DFT results

crystal & space group & system & theory & remark & result \\
\hline
SF4 adsorbed on bare Ge(100), with buckled dimers (p(2×2)) & - & coverage 0.78 per nm², intact & HSE06-D3//r2SCAN+rVV10 & the same calculation in r2SCAN+rVV10 missed its lab check; at best metastable, as a reacted form is lower in r2SCAN+rVV10 & adsorption energy, negative when adsorption is favourable -0.42 eV \\
Pt2Al3 & P-3m1, #164 & Pt interstitial & RPBE & not checked against measurements & effective formation energy at 300 °C and exact stoichiometry 1.37 eV \\
BN & F-43m & C on B's site next to a vacancy of N, in its lowest form at each charge & hybrid DFT (HSE06) & the pair may not be bound; not checked against measurements & ΔV_rel (q = +2, EF = EV) -0.2 Å^3; relaxation volume at charge +2, Fermi level at the bottom of the conduction band 0.8 Å^3; biaxial strain coefficient of the formation energy ((001) plane, tensile strain positive) in charge state +2, Fermi energy at the valence-band maximum 9 meV/%; dE_f/dε for uniaxial stress ∥ [110] (ε > 0 in tension, q = +2, EF = E_VBM, min. over orientations) -2 meV/%; maximum strain derivative of the defect formation energy over orientations, uniaxial tension along [110], charge state +2, Fermi level at the VBM 11 meV/% \\
β-Si3N4(0001) surface terminated with 6.0 NH2 and 6.0 NH per nm² & - & band of the N-H stretch of hydrogen-bonded NH2 bonded to two Si (the higher in wavenumber of 2 such; one mode per cell) at the reacting site after the step N-H* + MoCl5 → N-MoCl4* + HCl, in-plane cell area of 1.5 nm² & r2SCAN+rVV10 & not checked against measurements; the product may have lower forms & infrared intensity I⊥ (per cell, field perpendicular to the surface plane) 89 km/mol \\
Mg-Hf co-doped wurtzite AlN with 8.33% Mg and 8.33% Hf on the cation sites & - & (0001) film, +2% biaxial strain, one Al40Mg4Hf4N48 SQS & DFT (LDA) & not checked against measurements & unit-cell dimension a 3.218 angstrom; unit-cell edge c 4.871 angstrom \\
gaseous SnCl2I & - & name: dichloroiodotin & ωB97M-V//ωB97X-D3(BJ) & - & Sn 5s component of the MO emptied upon vertical ionization 24 %; Cl 3p component of the MO emptied upon vertical ionization 24 %; Sn 5p component of the MO emptied upon vertical ionization 24 %; I 5p component of the MO emptied upon vertical ionization 24 %; rms radius of the orbital vacated by ionization without geometry relaxation 2.3 angstrom \\
gas-phase reaction V(OtBu)4 → V(OtBu)3 + OtBu & - & - & a collision-limit estimate on ωB97M-V//PBE0-D3(BJ) & not checked against measurements & log10 k∞ (s⁻¹), upper bound, 200 °C -15.8; log10 k∞ (s⁻¹), upper bound, 300 °C -9.1; log10 k∞ (s⁻¹), upper bound, 400 °C -4.4 \\
OH-terminated amorphous Ta2O5 (4.7 OH nm⁻²) & - & MoO2Cl2 adsorbed on a full inhibitor layer of acetic acid (bound by AcOH + OH* → C2H3O2* + H2O; 3.9 per nm²), A = 1.27 nm² per cell & r2SCAN+rVV10 & not checked against measurements; one patch of a glass that a learned potential made; the slab has a lower form & energy of molecular adsorption, with negative values meaning bound -1.37 eV \\
amorphous indium gallium zinc oxide with an atomic ratio of In:Ga:Zn = 3:1:2 & - & O atom (bonded to 3 In and 1 Zn; 3.83 Å from the defect) at an O vacancy (charge +2; the missing O was bonded to 2 In and 1 Ga; nearest metals In at 2.3 Å, In at 2.4 Å, Ga at 2.6 Å, Zn at 3.4 Å and Ga at 3.5 Å) & LAK on r2SCAN geometries & such values missed their lab check; a learned potential made the glass & ¹⁷O quadrupolar coupling constant C_Q 1.21 MHz \\
IrSi & Pnma, #62 & C bound to the Ir vacancy, C coordinated by 3 Si and 1 Ir & DFT (r2SCAN) & rough, from a coarse k-mesh & relaxation volume ΔV_rel 1.0 Å^3 \\
alpha-Al2O3 & R-3c, #167 & C in an interstitial position, charge 0, C1 symmetry, local vibrational mode: the 2nd highest of 2, an asymmetric Al-C-Al stretch & RPBE at r2SCAN's lattice & its lab check passed, but had no case like this & ω_harm 960 cm^-1 \\
amorphous gallium zinc oxide with an atomic Ga:Zn ratio of 1:1 & - & O atom (neighbours Ga at 1.92 Å (which has 3 O), Ga at 1.97 Å (5 O), Zn at 2.01 Å (4 O), Zn at 2.08 Å (5 O); 3.18 Å from the defect) at an O vacancy (charge +1; the missing O was bonded to 1 Ga and 3 Zn; nearest metals Ga at 1.9 Å, Zn at 2.5 Å, Zn at 2.6 Å, Zn at 2.7 Å and Ga at 3.6 Å) & HSE06 on r2SCAN geometries & a learned potential made the glass; this form is never the stable one in HSE06 & s-orbital spin population in the atom's PAW sphere 0.007 electrons; atomic p spin population (PAW sphere) 0.050 electrons \\
amorphous indium gallium oxide with an atomic In:Ga ratio of 2:1 & - & O atom (bonded to 2 In and 1 Ga; 3.60 Å from the defect) at interstitial H (charge +1; as a hydroxyl; nearest metals Ga at 2.3 Å, Ga at 2.5 Å, In at 2.7 Å, In at 3.1 Å and In at 3.3 Å) & LAK on r2SCAN geometries & such values missed their lab check; a learned potential made the glass; includes a lasting rearrangement of the glass & ¹⁷O quadrupolar coupling constant C_Q 5.57 MHz \\
Al at the symmetric tilt GB in hcp Ru with boundary plane (11-22) and tilt axis [1-100] & - & solute coverage of 1.06 nm⁻² & DFT (r2SCAN) & this method missed its lab check & segregation energy at the most stable site, relative to the most stable site in bulk Ru (negative = bound) -0.31 eV \\
gaseous SnCl4(NMe3) & - & name: tetrachloro(trimethylamine)tin & PBE0-D3(BJ)//ωB97X-D3(BJ) & not checked against measurements & vertical ionisation energy (VIE) 10.18 eV; adiabatic ionisation energy (cation relaxes to weakly associated fragments) 8.01 eV; electron affinity (vertical) 0.96 eV; adiabatic EA 2.17 eV; first VDE of the corresponding monoanion 3.06 eV \\
loss of one Cl atom from adsorbed RhCl3 to the Rh(111) surface, leaving RhCl2* and Cl* & - & - & harmonic transition-state theory on rev-vdW-DF2 & this method missed its lab check on barriers; it probably has a faster way to split; the saddle is mainly another motion than the bond's breaking & log₁₀ of the forward rate constant kf (s⁻¹) at 200 °C 7.6; log₁₀ of the forward rate constant kf (s⁻¹) at 300 °C 8.3; log₁₀ of the forward rate constant kf (s⁻¹) at 400 °C 8.8; log10 of the reverse rate coefficient in s⁻¹ per surface site at 300 °C, for unit coverages of the reacting species 6.2; log10 of the fraction of gas-phase collisions with the surface that lead to reaction at 300 °C 0.0 \\